First-principles data

Ni6SbTe2 in I4mm, #107 / r2SCAN+rVV10 / formation energy: -0.1 eV per atom
CdZnGe2P4 in I-4 / HSE06 hybrid DFT / formation energy: -0.2 eV per atom